Simulation summary

Y3RhGa3Sn2 intermetallic (space group P-62m), (10-10) face, 12.4 Å film
functional: hybrid DFT (HSE06)
work function: 3.41 eV